Calculated properties

r2SCAN+rVV10 gives pyridine adsorbed on hydroxylated monoclinic HfO2(-111), with 2.3 terminal OH, 2.3 bridging OH and 2.3 H2O per nm² (coverage 0.76 per nm², intact) (remark: not checked against measurements) an adsorption energy (negative if bound) of -1.25 eV.

vdW-DF2 predicts that Zr(NEtMe)4 adsorbed on bare CoSi2(111), ending in a Si-Co-Si trilayer (not dissociated, surface concentration 0.91E14 cm-2) (remark: not checked against measurements) has an adsorption energy (negative if bound) of -1.33 eV.

HSE06-D3//r2SCAN+rVV10 predicts that HCl adsorbate on β-phase Si3N4(0001) with 6.0 Si-H and 6.0 NH nm⁻² (not dissociated, surface concentration 0.67E14 cm-2) (remark: not checked against measurements) has an adsorption energy (negative if bound) of -0.36 eV.

RPBE-D3//r2SCAN+rVV10 gives CF2 adsorbed on bare monoclinic ZrO2(-111) (coverage 0.75 per nm², intact) (remark: not checked against measurements; partly dissociated, with a bond stretched by over 18%; at best metastable, as a reacted form is lower in r2SCAN+rVV10; a bond of the surface opens) an adsorption energy (negative if bound) of -1.51 eV.

r2SCAN+rVV10 predicts that SiMe3(OMe) adsorbed on Ir(111), with a quarter layer of O in fcc hollows (2×2) (not dissociated, surface concentration 0.98E14 cm-2) (remark: not checked against measurements; a bond of the surface opens) has an adsorption energy (negative if bound) of -0.91 eV.

rev-vdW-DF2 predicts that SiH2(NMe2)2 adsorbed on bare NiAl(110) (not dissociated, surface concentration 1.08E14 cm-2) (remark: the same calculation in r2SCAN+rVV10 missed its lab check) has an adsorption energy (negative if bound) of -1.84 eV.

HSE06-D3//r2SCAN+rVV10 predicts that BuNH2 adsorbed on Si(100)-(2×1), with one Cl on each dimer atom (not dissociated, surface concentration 0.85E14 cm-2) (remark: not checked against measurements) has an adsorption energy (negative if bound) of -0.57 eV.

r2SCAN+rVV10//rev-vdW-DF2 predicts that CH3/θ-CuAl2(001) (Al termination, Cu precoverage 21.9 nm⁻²) (slab area 1.46 × 10⁻¹⁴ cm² per cell) (remark: the same calculation in rev-vdW-DF2 missed its lab check on clean surfaces; the surface itself rearranges; the layer rearranges into a lower form than its reference; the layer has a lower arrangement that the search missed; the layer is metastable) has an adsorption energy (negative if bound) of -2.11 eV and a change in adsorption energy from the clean surface (positive if weaker) of 0.00 eV.

RPBE-D3//r2SCAN+rVV10 gives Ti(NMe2)4 adsorbed on bare β-Ga2O3(010) (not dissociated, surface concentration 0.73E14 cm-2) (remark: not checked against measurements; partly dissociated, with a bond stretched by over 18%; the surface is metastable, as it has a lower form; a bond of the surface opens) an adsorption energy (negative if bound) of -4.30 eV.

r2SCAN+rVV10 in VASP gives 3-hexyne adsorbed on bare Mo(110) (not dissociated, surface concentration 0.89E14 cm-2) (remark: this method missed its lab check) an adsorption energy (negative if bound) of -4.53 eV.

RPBE//rev-vdW-DF2 gives Rh(acac)3 adsorbed on Rh(111) precovered with 5.7 CO per nm² (1.57 nm² cell, acac: acetylacetonate) (remark: the same calculation in rev-vdW-DF2 missed its lab check on clean surfaces) an adsorption energy (negative if bound) of 2.77 eV and a change in adsorption energy from the clean surface (positive if weaker) of 1.22 eV.

ωB97M-V//r2SCAN+rVV10 predicts that MeSO3H adsorbed on amorphous SiO2 with 4.1 OH per nm² (not dissociated, surface concentration 0.69E14 cm-2) (remark: the same calculation in r2SCAN+rVV10 missed its lab check; distant slab atoms move, so it may depend on the cell's size; one small patch, and a learned potential made the glass; the surface is metastable, as it has a lower form) has an adsorption energy (negative if bound) of -1.24 eV.

r2SCAN+rVV10 predicts that SiH2Cl2 on an otherwise clean Cu(111) surface (not dissociated, surface concentration 1.14E14 cm-2) (remark: this method missed its lab check) has an adsorption energy (negative if bound) of -0.77 eV.

vdW-DF2 gives Hf(NEtMe)4 adsorbed on bare cubic TaN(100), distorted (not dissociated, surface concentration 0.65E14 cm-2) (remark: the same calculation in r2SCAN+rVV10 missed its lab check; the thin slab distorts; the surface is metastable, as it has a lower form) an adsorption energy (negative if bound) of -2.39 eV.

optB88-vdW//rev-vdW-DF2 gives SiClI3 adsorbed on Si-terminated IrSi(011) (axes b < a < c) (remark: the same calculation in rev-vdW-DF2 missed its lab check; some starts fell apart, so it may be short-lived) an adsorption energy (negative if bound) of -0.97 eV and a formation energy (against HCl(g), SiH4(g), HI(g) and H2(g)) of -3.80 eV.

r2SCAN+rVV10//rev-vdW-DF2 predicts that adsorbed Al(Me-amd)(C2H5)2 on RhAl(110) with Al/Rh termination (Me-amd: N,N'-dimethylacetamidinate) (remark: the same calculation in rev-vdW-DF2 missed its lab check) has an adsorption energy (negative if bound) of -2.04 eV and a formation energy (against Al(s), CH4(g), NH3(g) and H2(g)) of 4.97 eV.